Computed values

r2SCAN meta-GGA gives ordered MgS0.25Se0.5Te0.25 (space group P-4m2) (under uniaxial strain of -1.6% in the [110] direction) an average volume per atom of 26.9 Å³ per atom.
r2SCAN+D3(BJ) predicts that ZnAt2 (space group C2/c) has a lattice parameter a of 9.108 Å, a unit-cell parameter b of 11.84 Å, a unit cell dimension c of 6.634 Å, a ρ of 6.571 g/cm³, a mean nearest-neighbour (NN) spacing of 2.721 Å and an average bond length from Zn to its 4 closest atoms of 2.722 Å.
DSH gives AuKICl (space group Cm) a computed Eg of 6.20 eV.
DFT (PBEsol) predicts that BaNi2Cu3 (space group P6/mmm) has a formation energy of 0.04 eV atom⁻¹.
rev-vdW-DF2 gives Sc3In3Sn2GeAl3 (space group P-1) (remark: doubtful: it includes the strain energy of another functional's geometry) an E_mix (ref. ScInSnAl and ScInGeAl, both Pmmm) of 5.200 meV per atom.
r2SCAN meta-GGA gives ordered La2Se2.5S0.5 (space group Pm) an orientationally averaged effective hole mass (harmonic average) of 0.782 mₑ.
DFT (PBEsol) gives TaTiN2 (space group Pmc21) a formation energy of -1.13 eV atom⁻¹.
r2SCAN meta-GGA predicts that HfMg2S3O (space group Cm) has a computed Eg of 2.75 eV.
DFT (PBEsol) gives B2NP (space group P-4m2) (-3% biaxial strain in the (110) plane) an average volume per atom of 8.1 Å³ per atom.
r2SCAN meta-GGA gives TaNb2 (space group Cmmm) an electron-phonon interaction constant lambda of 1.312 and an electron MFP at 300 K of 2.404 nm.
DFT (PBEsol) predicts that ZnAuZr (space group I4mm) has a lowest optical phonon frequency at Γ (imaginary shown as negative) of 123.6 cm⁻¹.
PBEsol+U gives Be2HgZnTe4 (space group P3m1) a me* of 0.11 mₑ.